Q: What does HSE06 hybrid DFT give for a (100) slab of CaCo2Si2 (~10 Å thick, outermost Co replaced by Ni)?
A: The DOS near EF (about ±0.2 eV) is 0.308 states/eV per atom.

Q: What does WC give for the (010) surface of RhCo4Pt3 (space group C2/m) (5.3 Å film)?
A: The magnetization M is 1.24 Bohr magnetons per atom.

Task: estimate the r2SCAN meta-GGA result for a sheet of ScPS4.
Answer: ionization energy 6.79 eV

In experiments on F6GeRb2 (P63mc), a = 5.94, c = 9.63 Å (hexagonal, Rb2MnF6 type).
Task: estimate the r2SCAN meta-GGA result for hexagonal F6GeRb2 (space group P6_3mc).
Answer: lattice constant a 5.929 angstrom and length of lattice vector c 9.629 angstrom

Task: estimate the HSE12 result for AcKSeTe (space group R3m).
Answer: computed energy band gap 3.01 eV

Q: What does HSEsol give for Ti6TlSnC2 (space group Fm-3m)?
A: The DOS near EF (about ±0.4 eV) is 0.530 states/eV per atom, the GH is 76.34 GPa, the VRH Young's modulus is 200.2 GPa, the Γ-point frequency of the computational cell's topmost phonon branch is 662.3 cm⁻¹, the ΔE_mix vs. Pm-3m Ti3SnC and Pm-3m Ti3TlC is -10.73 meV per atom and the Poisson's ratio (Voigt–Reuss–Hill average) is 0.311.

Q: What does DFT-LDA give for a neutral Si vacancy in Zr4C3Si (space group P63/mmc) (64-atom cell, from the pure elements) (remark: doubtful: it includes the strain energy of another functional's geometry)?
A: The formation energy E_f is 2.34 eV.

Q: What does v2-sregTM give for a 2D sheet of At3Sb (space group R-3) (2L)?
A: The ionization energy is 5.78 eV.